{"formula": "rhombohedral LiAg", "sg": "#166", "xc": "DFT-PBEsol", "length of lattice vector a [Å]": 4.389, "length of lattice vector c [Å]": 5.390, "average distance from each atom to its closest neighbor [Å]": 2.689, "mean separation ⟨d⟩ between lithium and its 8 closest neighbors [Å]": 2.690}
{"formula": "rock-salt potassium bromide", "sg": "#225", "xc": "DFT-PBEsol", "length of lattice vector a [Å]": 6.528, "density [g/cm³]": 2.841, "average distance from each atom to its closest neighbor [Å]": 3.264, "mean separation ⟨d⟩ between potassium and its 6 closest neighbors [Å]": 3.264, "experimental value": "a = 6.59 Å (298 K), density 2.75 g/cm³ (cubic, specific gravity)"}